Compound & Case & Theory & Remark & Result \\
\hline
gaseous SiCpH⁻ & doublet, rearranged, anion of: (cyclopentadienyl)hydridosilicon & ωB97X-D3(BJ) & - & Hirshfeld atomic charge of Si -0.32 e; Hirshfeld ρ_s(Si) 0.82 \\
gaseous SiF3I⁻ & doublet, anion of: trifluoroiodosilane & ωB97X-D3(BJ) & - & Hirshfeld atomic charge of Si 0.26 e; minimum Hirshfeld charge on a single F atom -0.28 e; most positive Hirshfeld charge on a single F atom -0.26 e; Hirshfeld atomic charge of I -0.47 e; Hirshfeld ρ_s(Si) 0.53; minimum F atomic spin population (Hirshfeld) 0.03 \\
gaseous SiMe3Cl & name: chlorotrimethylsilane & ωB97X-D3(BJ) & - & Hirshfeld atomic charge of Si 0.39 e; sum of Hirshfeld atomic charges within each CH3 ligand -0.07 e; Hirshfeld atomic charge of Cl -0.17 e \\
gaseous SiO(OH) & name: hydroxooxosilicon & ωB97X-D3(BJ) & - & Hirshfeld atomic charge of Si 0.53 e; Hirshfeld partial charge on the terminal oxygen bound to the central silicon -0.44 e; sum of Hirshfeld atomic charges over the OH ligand -0.09 e; Hirshfeld ρ_s(Si) 0.68; Hirshfeld spin density on the terminal O of the central Si atom 0.23; Hirshfeld spin population of the OH ligand 0.09 \\
gaseous SiHI2⁺ & singlet, cation of: diiodosilyl radical & ωB97X-D3(BJ) & - & Hirshfeld atomic charge of Si 0.47 e; Hirshfeld atomic charge of H 0.02 e; Hirshfeld charge on each I atom 0.26 e \\
gaseous SiHEt⁻ & doublet, anion of: ethylhydridosilicon & ωB97X-D3(BJ) & - & Hirshfeld atomic charge of Si -0.47 e; Hirshfeld partial charge on the terminal hydrogen bound to the central silicon -0.17 e; Hirshfeld charge on the ethyl group -0.36 e; Hirshfeld ρ_s(Si) 0.83; Hirshfeld spin density on the terminal H of the central Si atom 0.04; Hirshfeld spin population on the ethyl ligand 0.13 \\
gaseous SiH3(StBu)⁻ & doublet, anion of: (tert-butanethiolato)silane & ωB97X-D3(BJ) & the ion is at best metastable & Hirshfeld atomic charge of Si -0.05 e; lowest Hirshfeld charge on a terminal H atom bonded to the central Si -0.17 e; highest Hirshfeld charge on a terminal H atom bonded to the central Si -0.13 e; Hirshfeld charge on the tert-butanethiolato ligand -0.51 e; Hirshfeld ρ_s(Si) 0.52; lowest net Hirshfeld spin on a single-atom hydrogen ligand of the silicon center 0.01 \\
gaseous SiH2(CF3)⁻ & singlet, anion of: dihydrido(trifluoromethyl)silicon & ωB97X-D3(BJ) & - & Hirshfeld atomic charge of Si -0.30 e; Hirshfeld charge on each H atom -0.14 e; CF3 Hirshfeld charge -0.41 e \\
gaseous Si(CF3)F2⁺ & singlet, cation of: difluoro(trifluoromethyl)silicon & ωB97X-D3(BJ) & - & Hirshfeld atomic charge of Si 0.95 e; CF3 Hirshfeld charge 0.19 e; Hirshfeld partial charge of each terminal F ligand at the Si center -0.07 e \\
gaseous SiMe2F & name: fluorodimethylsilicon & ωB97X-D3(BJ) & - & Hirshfeld atomic charge of Si 0.35 e; sum of Hirshfeld atomic charges within each CH3 ligand -0.07 e; Hirshfeld atomic charge of F -0.21 e; Hirshfeld ρ_s(Si) 0.74; Hirshfeld N_α − N_β for each methyl ligand 0.1; Hirshfeld ρ_s(F) 0.06 \\